Relaxed structures from a DFT study of a Si dangling bond (backed by two Si and one O) near the interface of Al2O3 on Si(001)

They can include metastable forms and reference structures, such as a clean host or a free molecule. Learned potentials proposed many of the starting structures, and made any amorphous part.

A reaction's end (Al54H6NO93Si104, net moment 1 μB), relaxed in r2SCAN:
258
Lattice="10.8885 0 0 0 10.8885 0 0.0498 0.3116 31.9149" pbc="T T T"
O 1.513 4.195 0.068
O 4.047 7.108 0.074
H 4.605 2.082 0.478
Si 8.377 2.578 0.544
Si 0.273 5.278 0.539
Si 5.082 5.921 0.544
Si 6.017 10.427 0.505
Si 7.742 8.76 0.634
Si 10.684 0.44 0.681
Si 3.058 8.27 0.703
Si 2.539 3.215 0.912
Si 1.399 6.97 1.801
Si 6.803 6.965 1.831
Si 6.892 1.34 1.855
Si 9.575 4.161 1.87
Si 9.495 9.699 1.884
Si 1.393 1.511 2.021
Si 4.322 9.676 2.01
Si 4.119 4.406 2.088
Si 5.523 2.837 3.181
Si 8.215 5.594 3.151
Si 0.035 8.306 3.165
Si 2.857 0.144 3.255
Si 10.872 2.862 3.346
Si 8.219 0.131 3.358
Si 2.682 5.709 3.362
Si 5.549 8.259 3.376
Si 4.157 1.537 4.622
Si 6.873 4.224 4.553
Si 9.56 6.957 4.564
Si 1.417 9.664 4.557
Si 9.559 1.499 4.709
Si 1.371 4.253 4.664
Si 4.113 6.979 4.708
Si 6.883 9.641 4.713
Si 0.075 0.125 5.965
Si 5.488 0.16 5.995
Si 2.775 2.877 5.971
Si 8.195 2.892 5.991
Si 0.008 5.623 5.983
Si 5.497 5.563 5.951
Si 2.748 8.347 5.998
Si 8.254 8.279 6.012
Si 1.416 1.5 7.332
Si 4.138 4.228 7.325
Si 9.56 4.247 7.35
Si 6.853 6.922 7.337
Si 1.398 6.967 7.346
Si 9.612 9.666 7.34
Si 6.85 1.519 7.358
Si 4.114 9.692 7.354
Si 2.759 0.148 8.711
Si 8.242 0.146 8.682
Si 0.035 2.858 8.681
Si 5.477 2.881 8.695
Si 2.782 5.593 8.674
Si 8.209 5.592 8.715
Si 0.057 8.324 8.711
Si 5.486 8.303 8.679
Si 4.123 1.513 10.04
Si 1.407 4.229 10.025
Si 6.871 9.666 10.031
Si 9.575 1.503 10.085
Si 6.849 4.226 10.066
Si 4.139 6.938 10.063
Si 9.569 6.982 10.052
Si 1.398 9.677 10.092
Si 5.526 0.175 11.357
Si 2.746 2.849 11.382
Si 8.18 2.853 11.433
Si 0.048 5.612 11.363
Si 5.537 5.609 11.435
Si 2.764 8.291 11.414
Si 8.212 8.32 11.432
Si 0.031 0.139 11.471
Si 4.163 4.175 12.69
Si 9.543 4.288 12.703
Si 4.187 9.683 12.666
Si 1.406 1.518 12.805
Si 6.835 1.478 12.832
Si 1.383 6.931 12.777
Si 6.905 6.963 12.849
Si 9.522 9.678 12.848
Si 2.824 5.518 14.003
Si 10.844 2.939 14.053
Si 5.529 8.417 14.096
Si 2.857 10.985 14.053
Si 5.451 2.856 14.159
Si 8.275 5.569 14.223
Si 10.877 8.271 14.164
Si 8.153 0.143 14.275
Si 4.149 6.97 15.258
Si 1.444 4.19 15.36
Si 1.437 9.669 15.365
Si 9.501 1.656 15.522
Si 6.826 4.192 15.53
Si 4.102 1.466 15.552
Si 9.597 6.937 15.688
Si 6.767 9.673 15.715
Si 0.466 0.604 16.41
Si 2.164 2.283 16.561
Si 5.684 5.898 16.642
Si 2.671 8.134 16.615
Si 0.52 5.801 16.756
Si 7.952 2.727 17.035
Si 7.967 8.09 17.032
Si 5.592 0.422 17.085
O 1.576 7.012 17.179
O 6.845 6.893 17.309
O 6.963 1.38 17.509
H 0.163 0.323 17.845
H 4.883 5.356 17.758
O 3.596 8.723 17.792
O 2.203 2.354 18.229
O 0.433 5.032 18.207
O 8.507 8.745 18.406
O 8.276 3.345 18.472
O 5.199 0.366 18.732
Al 1.086 3.623 19.234
Al 1.619 0.85 19.268
O 1.514 10.024 19.283
Al 7.025 0.889 19.395
Al 3.736 8.275 19.449
O 8.787 0.611 19.596
O 2.53 4.673 19.568
O 5.439 7.626 19.593
O 0.355 2.054 19.681
Al 1.179 6.048 19.731
O 5.461 4.689 19.822
O 7.938 5.622 19.851
Al 8.651 9.643 19.93
Al 6.277 6.169 20.004
O 2.262 7.473 20.005
Al 7.617 3.784 20.131
O 10.704 7.204 20.085
O 6.584 2.288 20.32
Al 0.868 8.776 20.348
O 6.912 10.176 20.336
Al 4.446 0.203 20.411
O 2.903 1.049 20.496
Al 9.835 1.611 20.615
Al 3.931 4.425 20.552
O 0.322 4.674 20.581
Al 9.13 6.645 20.689
O 4.289 9.398 20.709
O 10.18 9.626 20.802
Al 6.032 8.712 20.971
O 8.087 8.115 21.086
O 9.073 3.145 21.151
O 4.148 3.039 21.621
O 6.122 6.619 21.77
O 5.22 0.732 21.934
O 10.611 0.933 22.038
Al 2.839 1.894 22.05
O 3.424 5.496 21.983
Al 5.86 2.497 22.059
O 6.936 4.056 22.054
Al 10.436 4.446 22.128
O 1.389 9.206 22.109
O 9.093 5.704 22.224
O 1.547 3.097 22.381
Al 10.657 10.036 22.509
Al 4.666 6.466 22.733
O 6.225 9.133 22.744
O 7.374 1.667 22.908
Al 2.187 4.642 22.948
Al 8.218 8.446 22.885
Al 6.674 10.928 22.904
Al 8.334 3.119 22.961
O 0.731 5.599 23.054
Al 7.235 5.579 23.083
O 10.006 8.306 23.178
O 2.195 0.875 23.321
O 3.995 7.958 23.264
O 8.356 10.216 23.262
O 10.079 3.18 23.431
Al 2.439 8.761 23.403
Al 0.443 1.824 23.48
Al 10.915 6.989 23.935
O 5.302 2.729 23.969
O 5.499 5.577 23.977
O 7.667 7.149 23.956
O 10.77 10.81 24.241
O 7.961 4.352 24.304
Al 4.995 9.17 24.277
O 3.01 4.136 24.409
O 5.74 10.823 24.504
O 1.477 7.831 24.57
Al 4.769 4.21 24.694
O 3.205 9.739 24.74
Al 9.154 10.476 24.838
Al 2.14 0.441 25.07
Al 5.078 1.419 25.085
O 1.043 2.064 25.269
O 10.257 6.168 25.353
Al 8.879 5.067 25.585
Al 7.415 7.678 25.64
O 3.448 1.57 25.697
O 5.729 8.292 25.655
O 8.569 9.044 25.712
Al 2.312 3.171 25.815
O 8.578 0.601 26.2
Al 2.024 8.452 26.18
O 1.434 10.23 26.426
O 4.514 4.351 26.48
O 1.859 4.93 26.518
O 7.732 6.102 26.452
O 5.883 2.013 26.565
O 9.884 4.229 26.803
O 3.491 7.444 26.764
Al 0.296 5.759 26.897
Al 3.396 5.709 27.038
Al 7.369 1.375 27.175
O 0.82 7.534 27.18
Al 5.206 8.12 27.426
Al 8.236 9.758 27.37
O 2.713 2.901 27.691
Al 4.734 2.877 27.658
O 7.263 8.298 27.7
Al 0.401 10.854 27.729
Al 9.698 2.981 27.984
O 9.941 9.721 27.977
O 7.982 2.659 28.167
Al 7.638 6.598 28.178
O 7.058 10.902 28.229
O 10.66 1.534 28.326
O 5.68 6.555 28.287
O 4.695 9.436 28.389
O 9.46 6.881 28.531
Al 10.664 8.131 28.489
O 0.537 5.222 28.662
O 4.41 1.368 28.769
Al 2.67 1.519 28.844
O 3.333 5.266 28.824
Al 1.92 4.189 28.851
O 1.794 10.914 28.912
O 5.601 3.764 28.974
Al 5.458 10.767 29.128
O 7.971 5.232 29.31
Al 5.01 5.411 29.411
Al 7.308 3.637 29.525
Al 9.842 5.407 29.614
O 9.935 3.515 29.673
O 1.715 2.681 29.903
O 0.575 8.569 29.904
Al 10.883 2.082 30.19
Al 1.41 9.936 30.377
O 5.664 10.983 30.856
O 0.427 0.44 31.033
H 4.331 3.114 30.983
O 7.527 3.143 31.147
O 5.427 5.453 31.068
O 10.367 5.984 31.154
H 8.201 8.708 31.155
H 3.616 1.674 31.379
O 2.66 9.645 31.482
N 3.883 2.589 31.739
O 9.797 1.989 31.853

A reaction's end (Al54H6NO93Si104, net moment 1 μB), relaxed in r2SCAN:
258
Lattice="10.8885 0 0 0 10.8885 0 0.0498 0.3116 31.9149" pbc="T T T"
O 1.243 4.242 0.124
O 3.916 7.023 0.129
Si 8.249 2.534 0.538
Si 0.081 5.303 0.54
Si 5.005 5.839 0.484
Si 5.997 10.29 0.48
Si 10.574 0.358 0.703
Si 7.688 8.615 0.655
Si 2.954 8.186 0.771
Si 3.91 4.092 1.693
Si 6.783 1.25 1.825
Si 1.381 1.562 1.79
Si 1.283 6.901 1.837
Si 9.435 4.125 1.871
Si 6.691 6.872 1.854
Si 9.405 9.6 1.898
Si 4.268 9.613 2.011
Si 5.381 2.774 3.046
Si 2.747 0.14 3.14
Si 10.854 2.804 3.226
Si 2.658 5.485 3.164
Si 8.096 5.519 3.177
Si 10.848 8.26 3.196
Si 8.134 0.066 3.334
Si 5.476 8.19 3.381
Si 4.069 1.481 4.545
Si 6.73 4.131 4.499
Si 1.356 9.647 4.51
Si 9.516 1.455 4.619
Si 1.315 4.179 4.587
Si 4.011 6.834 4.591
Si 9.472 6.894 4.555
Si 6.806 9.587 4.702
Si 0.013 0.087 5.93
Si 2.701 2.819 5.927
Si 8.12 2.827 5.92
Si 5.41 5.491 5.917
Si 10.851 5.549 5.933
Si 2.683 8.259 5.907
Si 5.407 0.11 5.954
Si 8.179 8.227 6.006
Si 1.346 1.457 7.304
Si 6.783 1.469 7.314
Si 4.054 4.173 7.3
Si 9.484 4.189 7.292
Si 1.328 6.921 7.297
Si 6.766 6.866 7.305
Si 4.04 9.614 7.294
Si 9.544 9.632 7.31
Si 2.696 0.085 8.67
Si 8.174 0.105 8.663
Si 5.423 2.838 8.667
Si 10.856 2.819 8.657
Si 8.149 5.54 8.679
Si 2.713 5.552 8.652
Si 5.42 8.259 8.658
Si 10.889 8.282 8.681
Si 4.062 1.463 10.001
Si 1.334 4.198 10.001
Si 6.79 4.189 10.042
Si 4.072 6.902 10.042
Si 9.505 6.944 10.019
Si 6.806 9.628 10.01
Si 9.509 1.469 10.063
Si 1.336 9.638 10.068
Si 5.47 0.143 11.345
Si 2.692 2.813 11.352
Si 8.127 2.825 11.425
Si 5.484 5.578 11.421
Si 10.878 5.584 11.352
Si 2.71 8.26 11.405
Si 8.162 8.289 11.416
Si 10.866 10.994 11.456
Si 4.106 4.144 12.669
Si 9.488 4.264 12.697
Si 4.132 9.658 12.659
Si 1.355 1.492 12.787
Si 6.779 1.453 12.821
Si 1.327 6.906 12.769
Si 6.855 6.94 12.836
Si 9.47 9.652 12.839
Si 10.806 2.919 14.048
Si 2.778 5.493 13.997
Si 5.49 8.404 14.097
Si 2.811 10.968 14.052
Si 5.4 2.838 14.154
Si 8.23 5.553 14.223
Si 10.837 8.255 14.168
Si 8.108 11.014 14.271
Si 4.111 6.95 15.245
Si 1.405 4.166 15.364
Si 1.394 9.661 15.371
Si 9.463 1.64 15.513
Si 6.777 4.178 15.522
Si 4.065 1.445 15.553
Si 9.561 6.919 15.69
Si 6.73 9.665 15.722
Si 0.413 0.585 16.438
Si 2.13 2.259 16.579
Si 5.647 5.89 16.645
Si 2.651 8.128 16.616
Si 0.496 5.79 16.767
Si 7.923 2.73 17.034
Si 7.944 8.086 17.044
Si 5.569 0.425 17.112
O 1.549 7.008 17.162
O 6.819 6.885 17.287
O 6.95 1.378 17.511
H 4.84 5.355 17.757
O 3.603 8.708 17.773
H 0.084 0.286 17.857
O 2.229 2.353 18.236
O 0.433 5.029 18.215
O 8.255 3.382 18.448
O 8.503 8.751 18.402
O 5.174 0.383 18.742
Al 1.654 0.878 19.321
Al 1.11 3.644 19.259
O 1.552 10.056 19.264
Al 7.039 0.908 19.421
Al 3.775 8.298 19.447
O 2.559 4.699 19.55
O 8.803 0.637 19.604
O 5.479 7.667 19.576
O 0.368 2.075 19.672
Al 1.205 6.076 19.739
O 5.498 4.734 19.806
O 7.967 5.668 19.85
Al 8.669 9.661 19.938
Al 6.307 6.214 20.022
O 2.287 7.503 19.983
Al 7.624 3.824 20.136
O 10.731 7.232 20.08
O 6.599 2.321 20.319
Al 0.905 8.81 20.348
O 6.921 10.187 20.309
Al 4.465 0.218 20.448
O 2.926 1.073 20.542
Al 3.967 4.471 20.542
Al 9.856 1.636 20.627
O 0.365 4.702 20.596
Al 9.157 6.686 20.705
O 4.311 9.409 20.725
O 10.217 9.661 20.788
Al 6.061 8.728 21.004
O 9.087 3.171 21.133
O 8.124 8.16 21.102
O 4.19 3.088 21.605
O 6.133 6.696 21.773
O 5.254 0.768 21.944
O 10.67 0.962 22.032
O 3.459 5.56 21.95
Al 2.905 1.943 22.09
Al 5.886 2.54 22.077
O 6.959 4.106 22.052
Al 10.469 4.501 22.145
O 1.444 9.259 22.096
O 9.116 5.731 22.22
O 1.595 3.135 22.37
Al 10.705 10.063 22.508
Al 4.69 6.51 22.76
O 6.272 9.192 22.765
O 7.397 1.72 22.912
Al 2.211 4.706 22.907
Al 8.265 8.501 22.913
Al 8.37 3.161 22.954
O 0.757 5.66 23.046
Al 6.705 10.982 22.954
Al 7.275 5.618 23.12
O 10.057 8.338 23.169
O 4.032 8.011 23.291
O 8.413 10.28 23.267
O 2.283 0.938 23.377
O 10.122 3.208 23.407
Al 2.48 8.839 23.421
Al 0.497 1.857 23.483
O 5.287 2.756 23.969
O 5.535 5.597 23.981
Al 0.068 7.032 23.988
O 7.716 7.194 23.964
O 10.858 10.851 24.236
O 8.022 4.378 24.297
Al 5.043 9.214 24.314
O 3.035 4.223 24.355
O 5.745 10.887 24.527
O 1.504 7.917 24.574
Al 4.78 4.243 24.719
O 3.252 9.797 24.776
Al 9.236 10.546 24.842
Al 2.174 0.513 25.146
Al 5.078 1.481 25.138
O 1.073 2.128 25.266
O 10.321 6.18 25.391
Al 8.954 5.066 25.596
Al 7.526 7.722 25.681
O 5.827 8.332 25.657
O 8.693 9.091 25.68
O 3.447 1.711 25.812
Al 2.329 3.281 25.754
O 8.65 0.662 26.184
Al 2.094 8.484 26.19
O 7.779 6.09 26.406
O 4.391 4.287 26.481
O 1.819 4.876 26.509
O 1.543 10.287 26.518
O 5.926 2.06 26.567
O 3.548 7.409 26.652
O 9.923 4.237 26.854
Al 0.293 5.737 27.04
Al 3.315 5.692 27.043
Al 7.4 1.383 27.166
O 0.96 7.51 27.199
Al 5.187 8.043 27.349
Al 8.394 9.782 27.363
Al 4.705 2.808 27.746
O 7.503 8.281 27.67
Al 0.587 10.92 27.875
Al 9.735 2.979 28.02
O 10.096 9.748 27.986
Al 7.72 6.577 28.126
O 8.013 2.658 28.162
O 5.799 6.563 28.195
O 7.17 10.866 28.19
O 2.896 2.948 28.3
O 10.694 1.548 28.421
O 9.662 6.75 28.365
O 4.777 9.34 28.355
Al 10.764 8.121 28.457
O 4.609 1.237 28.722
O 0.655 5.124 28.812
O 3.373 5.501 28.808
O 5.646 3.811 28.934
Al 5.576 10.664 29.066
O 1.908 11.021 29.133
Al 2.122 4.269 29.309
O 8.024 5.269 29.299
Al 5.066 5.461 29.338
Al 2.988 1.537 29.451
Al 7.338 3.669 29.502
Al 9.887 5.373 29.629
O 9.825 3.501 29.735
O 0.655 8.524 29.895
Al 10.73 2.035 30.264
O 1.483 2.723 30.379
Al 1.371 9.93 30.45
H 3.194 4.183 30.787
O 5.757 10.768 30.816
O 0.213 0.313 31.049
O 5.57 5.655 30.967
O 7.429 3.142 31.142
O 10.168 6.084 31.184
H 8.166 8.563 31.187
N 3.591 1.877 31.287
H 4.584 2.108 31.283
O 2.536 9.642 31.648
H 3.517 1.037 31.862
O 9.652 1.911 31.908
Si 2.44 3.295 31.896

A reaction's end (Al54H6NO93Si104, net moment 1 μB), relaxed in HSE06:
258
Lattice="10.8885 0 0 0 10.8885 0 0.0498 0.3116 31.9149" pbc="T T T"
O 1.513 4.206 0.117
O 4.034 7.096 0.103
H 4.54 2.018 0.493
Si 6.01 10.423 0.524
Si 8.379 2.579 0.554
Si 0.266 5.277 0.56
Si 5.057 5.907 0.577
Si 10.686 0.451 0.686
Si 3.041 8.254 0.727
Si 7.737 8.764 0.672
Si 2.548 3.239 0.951
Si 1.387 6.966 1.832
Si 6.792 6.96 1.846
Si 6.888 1.342 1.866
Si 9.568 4.162 1.888
Si 9.493 9.712 1.908
Si 1.406 1.511 2.025
Si 4.311 9.67 2.019
Si 4.109 4.421 2.162
Si 5.53 2.839 3.206
Si 8.208 5.594 3.167
Si 0.033 8.318 3.184
Si 2.858 0.143 3.269
Si 8.216 0.142 3.374
Si 10.88 2.864 3.352
Si 2.668 5.728 3.408
Si 5.541 8.259 3.386
Si 4.159 1.537 4.634
Si 6.875 4.227 4.572
Si 9.556 6.962 4.572
Si 1.419 9.669 4.572
Si 9.563 1.507 4.719
Si 1.364 4.253 4.684
Si 4.111 6.993 4.734
Si 6.88 9.642 4.719
Si 0.077 0.131 5.97
Si 5.49 0.162 6
Si 2.776 2.879 5.976
Si 8.201 2.899 6.001
Si 5.498 5.567 5.958
Si 10.892 5.629 5.99
Si 8.252 8.284 6.016
Si 2.747 8.361 6.015
Si 1.418 1.504 7.337
Si 4.139 4.231 7.329
Si 6.853 6.927 7.34
Si 9.614 9.671 7.341
Si 6.853 1.523 7.36
Si 9.56 4.255 7.359
Si 1.397 6.972 7.351
Si 4.117 9.703 7.365
Si 2.76 0.157 8.714
Si 8.246 0.152 8.68
Si 0.039 2.865 8.681
Si 5.48 2.886 8.693
Si 2.785 5.598 8.673
Si 8.21 5.6 8.717
Si 0.059 8.331 8.71
Si 5.489 8.31 8.68
Si 4.127 1.52 10.039
Si 1.413 4.234 10.021
Si 9.572 6.988 10.049
Si 6.877 9.671 10.027
Si 9.58 1.509 10.08
Si 6.85 4.232 10.062
Si 4.142 6.944 10.059
Si 1.401 9.682 10.089
Si 5.533 0.181 11.349
Si 2.75 2.856 11.38
Si 8.184 2.86 11.425
Si 0.055 5.618 11.354
Si 5.54 5.616 11.429
Si 2.769 8.297 11.408
Si 8.217 8.326 11.428
Si 0.037 0.145 11.465
Si 4.168 4.183 12.683
Si 9.549 4.295 12.69
Si 4.194 9.69 12.656
Si 1.411 1.523 12.802
Si 6.839 1.487 12.822
Si 1.389 6.936 12.768
Si 6.911 6.968 12.841
Si 9.529 9.685 12.839
Si 10.847 2.945 14.043
Si 2.829 5.525 13.995
Si 2.869 10.994 14.044
Si 5.459 2.867 14.149
Si 5.534 8.422 14.086
Si 8.286 5.575 14.209
Si 10.885 8.277 14.15
Si 8.16 0.151 14.259
Si 1.445 4.196 15.346
Si 4.161 6.97 15.251
Si 1.453 9.669 15.345
Si 4.111 1.478 15.54
Si 9.507 1.659 15.507
Si 6.843 4.198 15.516
Si 9.606 6.944 15.672
Si 6.779 9.683 15.695
Si 0.482 0.609 16.379
Si 2.165 2.289 16.542
Si 5.707 5.905 16.63
Si 2.679 8.132 16.603
Si 0.525 5.805 16.747
Si 7.961 2.728 17.024
Si 7.98 8.104 17.013
Si 5.608 0.432 17.066
O 1.577 7.016 17.147
O 6.857 6.915 17.281
O 6.977 1.381 17.492
H 0.183 0.327 17.815
H 4.929 5.353 17.756
O 3.587 8.71 17.794
O 2.176 2.357 18.209
O 0.446 5.043 18.201
O 8.515 8.754 18.389
O 8.278 3.339 18.463
O 5.213 0.373 18.709
Al 1.076 3.619 19.23
Al 1.612 0.849 19.26
O 1.486 10.029 19.294
Al 7.03 0.889 19.382
Al 3.722 8.264 19.448
O 8.787 0.603 19.594
O 2.512 4.661 19.593
O 5.42 7.601 19.625
O 0.353 2.049 19.685
Al 1.162 6.038 19.736
O 5.43 4.684 19.83
O 7.92 5.606 19.856
Al 8.645 9.634 19.921
Al 6.261 6.147 20.04
O 2.242 7.469 19.999
Al 7.624 3.768 20.125
O 10.689 7.193 20.091
O 6.582 2.283 20.309
Al 0.852 8.77 20.349
O 6.91 10.171 20.315
Al 4.456 0.212 20.385
O 2.911 1.055 20.473
Al 9.834 1.597 20.615
Al 3.914 4.414 20.571
O 0.296 4.663 20.572
Al 9.115 6.632 20.691
O 4.286 9.409 20.678
O 10.161 9.609 20.809
Al 6.021 8.725 20.955
O 9.065 3.128 21.147
O 8.068 8.101 21.078
O 4.143 3.026 21.633
O 6.123 6.582 21.796
O 5.221 0.725 21.916
O 10.6 0.916 22.038
Al 2.834 1.876 22.041
O 3.416 5.482 22.004
Al 5.859 2.485 22.053
O 6.933 4.038 22.056
Al 10.425 4.437 22.124
O 1.371 9.183 22.113
O 9.084 5.692 22.223
O 1.548 3.082 22.383
Al 10.645 10.019 22.512
Al 4.664 6.45 22.748
O 6.209 9.124 22.729
O 7.365 1.655 22.905
Al 8.202 8.43 22.879
Al 6.66 10.918 22.9
Al 8.327 3.107 22.954
Al 2.177 4.625 22.959
O 0.72 5.582 23.051
Al 7.227 5.563 23.087
O 9.99 8.29 23.182
O 2.179 0.854 23.304
O 3.987 7.947 23.259
O 8.337 10.198 23.262
O 10.074 3.165 23.416
Al 2.425 8.738 23.402
Al 0.44 1.812 23.467
Al 10.903 6.972 23.933
O 5.296 2.714 23.978
O 5.49 5.559 23.993
O 7.654 7.137 23.958
O 10.754 10.792 24.24
O 7.965 4.341 24.301
Al 4.981 9.156 24.274
O 2.995 4.132 24.428
O 5.717 10.809 24.49
O 1.469 7.807 24.568
Al 4.759 4.191 24.699
O 3.185 9.716 24.735
Al 9.139 10.453 24.833
Al 2.119 0.419 25.055
Al 5.066 1.402 25.085
O 1.038 2.045 25.255
O 10.26 6.147 25.354
Al 8.875 5.059 25.585
Al 7.402 7.667 25.642
O 3.432 1.542 25.672
O 5.716 8.285 25.657
O 8.56 9.024 25.707
Al 2.319 3.13 25.81
O 8.546 0.568 26.198
Al 2.017 8.435 26.176
O 1.428 10.214 26.427
O 4.515 4.335 26.483
O 7.73 6.093 26.452
O 5.86 1.981 26.579
O 1.855 4.886 26.57
O 9.876 4.217 26.803
O 3.486 7.425 26.766
Al 0.285 5.743 26.905
Al 3.401 5.691 27.039
Al 7.354 1.355 27.183
O 0.816 7.516 27.178
Al 5.207 8.112 27.434
Al 8.227 9.75 27.357
O 2.735 2.864 27.676
Al 4.738 2.87 27.677
O 7.257 8.285 27.688
Al 0.398 10.836 27.734
Al 9.694 2.97 27.982
O 9.932 9.71 27.957
O 7.981 2.641 28.16
Al 7.639 6.588 28.177
O 7.055 10.886 28.24
O 10.659 1.524 28.319
O 5.684 6.554 28.312
O 4.702 9.427 28.397
O 9.457 6.871 28.533
Al 10.654 8.125 28.477
O 0.526 5.21 28.666
O 4.407 1.363 28.81
Al 2.665 1.505 28.845
Al 1.918 4.178 28.784
O 3.342 5.24 28.813
O 1.786 10.905 28.918
O 5.627 3.764 28.967
Al 5.461 10.752 29.149
O 7.974 5.228 29.316
Al 5.011 5.393 29.416
Al 7.329 3.626 29.526
Al 9.844 5.399 29.622
O 9.922 3.5 29.669
O 1.709 2.687 29.873
O 0.55 8.588 29.886
Al 10.889 2.08 30.183
Al 1.398 9.934 30.386
O 5.683 10.961 30.871
O 0.425 0.449 31.04
H 3.791 2.159 31.006
O 5.348 5.399 31.101
O 7.535 3.154 31.156
O 10.371 5.966 31.164
H 8.203 8.716 31.197
H 4.552 3.586 31.382
O 2.622 9.606 31.502
N 3.97 2.821 31.754
O 9.801 1.997 31.867
